Simulation summary

cleavage of CH$_{3}$CH$_{2}$OH* into CH$_{3}$CHOH* and H* on the (0001) face of ruthenium predosed with 1.9 chd per square nanometre, 1.59 nm² cell, chd: 1,3-cyclohexadiene
functional: harmonic transition-state theory on r²SCAN+rVV10//rev-vdW-DF2
remark: the same calculation in rev-vdW-DF2 missed its lab check on clean surfaces' barriers
log10 of the forward rate constant in s⁻¹ at 200 °C: 6.2
log10 of the forward rate constant in s⁻¹ at 300 °C: 7.3
log10 of the forward rate constant in s⁻¹ at 400 °C: 8.0
common logarithm of the rate constant of the back reaction in s⁻¹ per site, at 300 °C and unit coverages: 4.4

dissociation of SiBr$_{3}$N(CH$_{3}$)$_{2}$* into SiBr$_{2}$N(CH$_{3}$)$_{2}$* and Br* on the Si-terminated HfSi(210) surface (lattice parameters b < c < a)
functional: harmonic transition-state theory on RPBE//rev-vdW-DF2
remark: the saddle is mainly another motion than the bond's breaking; the reactant is unbound in this method, so this means little
log10 of the forward rate constant in s⁻¹ at 200 °C: 7.2
log10 of the forward rate constant in s⁻¹ at 300 °C: 7.9
log10 of the forward rate constant in s⁻¹ at 400 °C: 8.4